DFT results

Compound; Space group; System; Functional; Remark; E_f [eV]
tetragonal Pt2AgGa2; P4/mbm; neutral Pt monovacancy, 30-atom host supercell, chemical potentials taken from the elemental phases; r2SCAN meta-GGA; -; 1.61
Y2Ni3IrGe4; P-4m2; neutral Ge-on-Ni antisite (4-fold site), 30-atom cell, from the pure elements; HSE06 hybrid DFT; doubtful: it includes the strain energy of another functional's geometry; 1.45
cubic RhPtGe; F-43m; neutral Rh-on-Ge antisite, 24-atom host supercell, chemical potentials taken from the elemental phases; r2SCAN meta-GGA; -; 3.60
trigonal Ru2CoNi3Al6; P3m1; neutral Al-on-Ni antisite (site 1 of 3), 36-atom host supercell, chemical potentials taken from the elemental phases; HSE06 hybrid DFT; doubtful: it includes the strain energy of another functional's geometry; 1.17
hexagonal Ca3As2P; P-62m; neutral P monovacancy, 36-atom host supercell, chemical potentials taken from the elemental phases; HSE06 hybrid DFT; doubtful: it includes the strain energy of another functional's geometry; 2.27
InAl7P2As6; R3m; neutral Al vacancy (site 7 of 7), 48-atom cell, from the pure elements; DFT (PBEsol); -; 4.00
rhombohedral MoV4SSe9; R3m; neutral vanadium monovacancy (site 4 of 4), 45-atom host supercell, chemical potentials taken from the elemental phases; PET-OMat-S (machine-learned potential); doubtful: it includes the strain energy of another functional's geometry; 3.89
triclinic SnGe2Si7; P1; neutral Si monovacancy (site 2 of 7), 30-atom host supercell, chemical potentials taken from the elemental phases; SevenNet-0 (machine-learned potential); -; 1.11
rhombohedral BaPdZnAl; R3m; neutral Pd-on-Al antisite, 32-atom host supercell, chemical potentials taken from the elemental phases; r2SCAN meta-GGA; -; 0.00
hexagonal ZrFe6P4; P-6m2; neutral Fe monovacancy (4-fold site), 33-atom host supercell, chemical potentials taken from the elemental phases; MS0; doubtful: it includes the strain energy of another functional's geometry; 1.22
ScBiFe2O6; Amm2; neutral O vacancy (next to 2 Fe and 1 Sc), 30-atom cell, from the pure elements; r2SCAN meta-GGA; not the ground state; 4.08
TaVW4; P4/mmm; neutral Ta-on-V antisite, 24-atom cell, from the pure elements; AM05; doubtful: it includes the strain energy of another functional's geometry; -0.14
tetragonal Mg2Y3; P4/mmm; neutral Y-on-Mg antisite (site 1 of 2), Y-rich environment, 40 atoms per supercell; HSE06 hybrid DFT; doubtful: it includes the strain energy of another functional's geometry; 0.72
cubic BaRuIn3; Pm-3m; neutral Ru monovacancy, 40-atom host supercell, chemical potentials taken from the elemental phases; PET-OMAD-S (machine-learned potential); -; 0.20
CdHg2S3; C2; neutral Cu interstitial, 24-atom cell, from the pure elements; OFR2; doubtful: it includes the strain energy of another functional's geometry; 1.20
orthorhombic CuIrGeS4; Imma; neutral H in an interstitial position, 28-atom host supercell, chemical potentials taken from the elemental phases; DFT (PBEsol); -; 1.15
monoclinic Tl2PbHfS4; C2/c; neutral interstitial S, 32-atom host supercell, chemical potentials taken from the elemental phases; r2SCAN meta-GGA; -; 1.16
TaRuRh2; P4/mmm; neutral Rh-on-Ta antisite, 32-atom cell, from the pure elements; DFT (PBEsol); -; 2.63
monoclinic V2Al3; C2/m; neutral vanadium monovacancy, V-rich environment, 30 atoms per supercell; HSE06 hybrid DFT; doubtful: it includes the strain energy of another functional's geometry; 2.47
monoclinic Ga3P2As; Cc; neutral Cu in an interstitial position, 36-atom host supercell, chemical potentials taken from the elemental phases; r2SCAN meta-GGA; -; 2.45
Ti3TaCoAl5; P4mm; neutral Al vacancy (site 5 of 5), 40-atom cell, from the pure elements; r²SCAN-L; doubtful: it includes the strain energy of another functional's geometry; 3.05
monoclinic Rb2KTlI4; P2/m; neutral I monovacancy (next to 1 K, 3 Rb and 2 Tl), 32-atom host supercell, chemical potentials taken from the elemental phases; DFT-LDA; doubtful: it includes the strain energy of another functional's geometry; 3.80
orthorhombic MgScPt4Si2; Amm2; neutral Si monovacancy (6-fold site), 24-atom host supercell, chemical potentials taken from the elemental phases; DFT (PBEsol); -; 2.54
rhombohedral Sn2Ge2STe3; R3m; neutral Te monovacancy (next to 6 Ge), 32-atom host supercell, chemical potentials taken from the elemental phases; DFT (PBEsol); -; 2.62